{"compound": "Ba2SrTi3O9", "space_group": "Amm2, no. 38", "system": "N_{O} (site 3 of 5), 11.1% N-doped", "method": "AM05", "net spin moment of the cell [μB]": 1, "largest spin moment on one atom [μB]": 0.558}
{"compound": "AgHF2 (silver bifluoride)", "space_group": "R-3m, no. 166", "system": "V_{Ag}^{0}, supercell of 52 atoms", "method": "PBEsol", "net spin moment of the cell [μB]": 1, "largest spin moment on one atom [μB]": 0.076}
{"compound": "ordered InAs0.75Sb0.25", "space_group": "R3m, no. 160", "system": "Cd_{In} (site 1 of 4), 6.25% Cd-doped", "method": "PBEsol", "remark": "doubtful: the moment doesn't fit the electron count, so bands are partly filled on this k-mesh", "net spin moment of the cell [μB]": 0.630, "largest spin moment on one atom [μB]": 0.066}
{"compound": "ordered In0.5Ga0.5Se", "space_group": "P-6m2, no. 187", "system": "Cd_{Ga}, substituted fraction x = 1/8", "method": "HSEsol", "remark": "doubtful", "net spin moment of the cell [μB]": 0.500, "largest spin moment on one atom [μB]": 0.072}
{"compound": "MnHg2S3", "space_group": "I-4m2", "system": "Se substituting for S (next to 2 Hg and 2 Mn), 1 in 12", "method": "PBE", "net spin moment of the cell [μB]": 0.000, "largest spin moment on one atom [μB]": 4.122}
{"compound": "graphite (C)", "space_group": "P63/mmc", "system": "neutral F interstitial, 48-atom cell", "method": "rev-vdW-DF2", "remark": "doubtful: the moment doesn't fit the electron count, so bands are partly filled on this k-mesh", "net spin moment of the cell [μB]": 0.555, "largest spin moment on one atom [μB]": 0.055}
{"compound": "hafnon (hafnium silicate)", "system": "As_{O}, substituted fraction x = 1/24", "method": "PBE", "net spin moment of the cell [μB]": 1, "largest spin moment on one atom [μB]": 0.233}
{"compound": "Li2Si2O5 (lithium disilicate)", "space_group": "P2, no. 3", "system": "B_{Si}, substituted fraction x = 1/8", "method": "r²SCAN", "net spin moment of the cell [μB]": 1, "largest spin moment on one atom [μB]": 0.563}